Simulation summary

- Ca2VO3 [C2/m]: r²SCAN+U cell volume per atom 12.3 Å³/atom
- MnFe$_4$Ge$_6$ (manganese iron germanide) [C2]: r2SCAN cell volume per atom 15.0 Å³/atom
- Ti2CrRh [Fm-3m]: r2SCAN cell volume per atom 14.4 Å³/atom
- CuSbS [Pnma]: r²SCAN+rVV10 cell volume per atom 22.1 Å³/atom